ordered Na2Se0.75S0.25 in Pm-3m, cubic | TPSS | hole mass (harmonic mean over directions): 0.859 m_e | energy of mixing from Na2Se and Na2S in the Fm-3m structure: 3.716 meV/atom
Al3As2P in Imm2, orthorhombic | N12 | hole mass (harmonic mean over directions): 0.323 m_e | shear modulus (Hill average): 45.39 GPa | Young's modulus (Hill average): 114.8 GPa | Poisson's ratio (Hill average): 0.264 | Vickers hardness (empirical estimate): 6.854 GPa